When SiH<sub>2</sub>Cl<sub>2</sub>* → SiH<sub>2</sub>Cl* + Cl* on Ni/Si-terminated NiSi(111) with 1.9 EtCp/nm² preadsorbed (1.54 nm² cell) is calculated with harmonic transition-state theory on RPBE//rev-vdW-DF2 (remark: an adsorbed state may be short-lived; only an estimate, as no saddle converged; the reactant is unbound in this method, so this means little), the 200 °C forward rate constant, log10(k/s⁻¹) is 10.1, the 300 °C forward rate constant, log10(k/s⁻¹) is 10.3 and the 400 °C forward rate constant, log10(k/s⁻¹) is 10.5.
When the reaction MoI4* → MoI3* + I* on Mo(110) precovered with 14.3 Zn per nm² (1.12 nm² cell) is calculated with harmonic transition-state theory on optB88-vdW//rev-vdW-DF2 (remark: the same calculation in rev-vdW-DF2 missed its lab check on clean surfaces' barriers; may be too fast, as any rise to the separated fragments isn't counted), the 200 °C forward rate constant, log10(k/s⁻¹) is 9.2, the 300 °C forward rate constant, log10(k/s⁻¹) is 9.8, the 400 °C forward rate constant, log10(k/s⁻¹) is 10.2 and the log10 of the reaction probability per gas-surface collision at 300 °C is 0.0.
We ran harmonic transition-state theory on RPBE//rev-vdW-DF2 on the reaction HCOOH* → CHOH* + O* on Ru(0001) precovered with 1.3 chd per nm² (1.59 nm² cell, chd: 1,3-cyclohexadiene) (remark: the search may have missed a lower arrangement of the layer) and found that its 200 °C forward rate constant, log10(k/s⁻¹) is 2.9, its 300 °C forward rate constant, log10(k/s⁻¹) is 4.5 and its 400 °C forward rate constant, log10(k/s⁻¹) is 5.7.
We ran harmonic transition-state theory on rev-vdW-DF2 on the reaction Me-amd* → CH3NC(CH3)NCH2* + H* on Co/Si-terminated CoSi2(110) (Me-amd: N,N'-dimethylacetamidinate) (remark: this method missed its lab check on barriers) and found that its 200 °C forward rate constant, log10(k/s⁻¹) is 3.7, its 300 °C forward rate constant, log10(k/s⁻¹) is 5.2, its 400 °C forward rate constant, log10(k/s⁻¹) is 6.3 and its base-10 logarithm of the per-site reverse rate constant in s⁻¹ at 300 °C and unit coverages is 3.2.
When Mo(NH<sub>3</sub>)P* → Mo(NH<sub>3</sub>)* + P* on the Mo/N-terminated β-Mo<sub>2</sub>N(001) surface is calculated with harmonic transition-state theory on rev-vdW-DF2 (remark: this method missed its lab check on barriers; an earlier saddle may be higher; no saddle was found on the path), the 200 °C forward rate constant, log10(k/s⁻¹) is 8.8, the 300 °C forward rate constant, log10(k/s⁻¹) is 9.8, the 400 °C forward rate constant, log10(k/s⁻¹) is 10.5 and the base-10 logarithm of the per-site reverse rate constant in s⁻¹ at 300 °C and unit coverages is 10.0.
When the reaction Mo((CH3)3CN)2(N(CH3)2)2* → Mo((CH3)3CN)2(N(CH3)2)* + N(CH3)2* on Si-terminated tetragonal MoSi2(112) precovered with 4.8 CH3 per nm² (1.65 nm² cell) is calculated with harmonic transition-state theory on optB88-vdW//rev-vdW-DF2 (remark: the same calculation in rev-vdW-DF2 missed its lab check on clean surfaces' barriers; the surface itself rearranges; the layer rearranges into a higher form than its reference, and a lower one may exist; may be too fast, as any rise to the separated fragments isn't counted), the 200 °C forward rate constant, log10(k/s⁻¹) is -12.6, the 300 °C forward rate constant, log10(k/s⁻¹) is -9.1, the 400 °C forward rate constant, log10(k/s⁻¹) is -6.6 and the log10 of the reactive uptake coefficient at 300 °C, excluding site blocking by the layer is -20.8.
We ran harmonic transition-state theory on rev-vdW-DF2 on *CH<sub>3</sub>C(N)NCH<sub>2</sub>O → *CH<sub>3</sub>C(N)NCH<sub>2</sub> + *O over Cu(111) (remark: this method missed its lab check on barriers) and found that its 200 °C forward rate constant, log10(k/s⁻¹) is 6.4, its 300 °C forward rate constant, log10(k/s⁻¹) is 7.5, its 400 °C forward rate constant, log10(k/s⁻¹) is 8.4 and its base-10 logarithm of the per-site reverse rate constant in s⁻¹ at 300 °C and unit coverages is 11.3.
When the reaction CH3CCHC* → CH2CCHC* + H* on Al/Cu-terminated θ-CuAl2(101) is calculated with harmonic transition-state theory on rev-vdW-DF2 (remark: this method missed its lab check on barriers), the 200 °C forward rate constant, log10(k/s⁻¹) is -1.5, the 300 °C forward rate constant, log10(k/s⁻¹) is 1.0, the 400 °C forward rate constant, log10(k/s⁻¹) is 2.8 and the base-10 logarithm of the per-site reverse rate constant in s⁻¹ at 300 °C and unit coverages is 6.3.